Calculated properties

## one CH₄ molecule on free-standing monolayer h-BN with a 13-atom hole of the three rings about one B, singly H-terminated at all 9 rim atoms
r2SCAN+rVV10 results
remark: r2SCAN+rVV10 missed its lab check on the few such cases measured; only a gas that has settled in a well meets a barrier
relative energy of the membrane-crossing TS (free gas + sheet = 0): -0.164 eV

## one Cl₂ molecule on suspended graphene with a pore of one removed hexagon (six atoms)
rev-vdW-DF2 on r2SCAN+rVV10 geometries results
remark: r2SCAN+rVV10 missed its lab check on the few such cases measured; one such state, which may not be the lowest
reaction energy for dissociative chemisorption from the gas phase: -5.65 eV